Calculated properties

Mo3NbSe8 (Pmm2), +3% uniaxial strain along [001] | r²SCAN+D3(BJ) | longest distance from Nb to its first shell of neighbours: 2.602 Å | mean transverse strain: -0.598 %
Ir4Mo2NbSi4Ta (Pm), -2.4% biaxial strain in the (001) plane | PBEsol | longest distance from Nb to its first shell of neighbours: 3.304 Å | strain normal to the (001) plane: 2.076 %
ordered Ta0.75Nb0.25C (Cmmm), +1% biaxial strain in the (001) plane | PBEsol | longest distance from Nb to its first shell of neighbours: 2.250 Å | strain normal to the (001) plane: -0.630 %
AlNbO4 (Pbcn), +2.4% biaxial strain in the (001) plane | r²SCAN | longest distance from Nb to its first shell of neighbours: 2.143 Å | strain normal to the (001) plane: -2.043 %
ordered NbAs0.5P0.5 (Cm), +0.8% uniaxial strain along [100] | PBE | longest distance from Nb to its first shell of neighbours: 2.648 Å | mean transverse strain: -0.211 %
Fe2Mo2NbSc (Imm2), -0.5% uniaxial strain along [010] | PBEsol | longest distance from Nb to its first shell of neighbours: 3.119 Å | mean transverse strain: 0.145 %
NbRu2Si2Zr (Pm), +2% uniaxial strain along [100] | PBE | longest distance from Nb to its first shell of neighbours: 3.526 Å | mean transverse strain: -0.686 %
HfN4NbZr2 (Cmmm), +1.5% biaxial strain in the (001) plane | PBEsol | longest distance from Nb to its first shell of neighbours: 2.319 Å | strain normal to the (001) plane: -1.014 %
CdZnNbVO7 (P1), -3% biaxial strain in the (001) plane | PBE | longest distance from Nb to its first shell of neighbours: 1.942 Å | strain normal to the (001) plane: 3.205 %
TaNbCN (Cm), +1.2% uniaxial strain along [100] | PBE | longest distance from Nb to its first shell of neighbours: 2.297 Å | mean transverse strain: -0.325 %
TaNbP2 (Pmm2), -1.5% biaxial strain in the (010) plane | r²SCAN | longest distance from Nb to its first shell of neighbours: 2.529 Å | strain normal to the (010) plane: 1.246 %
TiV2NbO8 (Pm), -1.5% uniaxial strain along [001] | PBEsol | longest distance from Nb to its first shell of neighbours: 1.981 Å | mean transverse strain: 0.604 %
TaNbO5 (Pm), -1.5% uniaxial strain along [001] | PBE | longest distance from Nb to its first shell of neighbours: 2.262 Å | mean transverse strain: 0.561 %
TaNb2N3 (Cm), -1.6% biaxial strain in the (001) plane | r²SCAN | longest distance from Nb to its first shell of neighbours: 2.266 Å | strain normal to the (001) plane: 0.970 %
Mo2NbW2 (Fmmm), -1% biaxial strain in the (100) plane | PBEsol | longest distance from Nb to its first shell of neighbours: 3.185 Å | strain normal to the (100) plane: 0.763 %
NbS3TeW (Pm), -0.5% biaxial strain in the (001) plane | PBE+D3(BJ) | longest distance from Nb to its first shell of neighbours: 2.482 Å | strain normal to the (001) plane: 0.167 %
YNbO4 (Cmmm), at 12 GPa | r²SCAN | longest distance from Nb to its first shell of neighbours: 2.026 Å | change in volume: -5.680 %
N3NbTaZr (C2/c), +0.5% uniaxial strain along [001] | PBE | longest distance from Nb to its first shell of neighbours: 2.332 Å | mean transverse strain: -0.155 %
TiNbSiGe (Pmm2), -1% biaxial strain in the (001) plane | r²SCAN | longest distance from Nb to its first shell of neighbours: 3.152 Å | strain normal to the (001) plane: 0.825 %
Nb2Se6Ta (C2/m), -1.5% biaxial strain in the (001) plane | PBE+D3(BJ) | longest distance from Nb to its first shell of neighbours: 2.648 Å | strain normal to the (001) plane: 0.857 %
Cu2KNbSe4 (Ama2), -0.8% biaxial strain in the (001) plane | PBE | longest distance from Nb to its first shell of neighbours: 2.473 Å | strain normal to the (001) plane: 0.238 %
NbTa5 (P2/m), +1% biaxial strain in the (001) plane | r²SCAN | longest distance from Nb to its first shell of neighbours: 2.894 Å | strain normal to the (001) plane: -1.072 %
CN3Nb2Ti2 (Pmmm), -1% biaxial strain in the (100) plane | PBEsol | longest distance from Nb to its first shell of neighbours: 2.189 Å | strain normal to the (100) plane: 0.687 %
Nb2O6SrTa (Amm2) | LDA | longest distance from Nb to its first shell of neighbours: 2.166 Å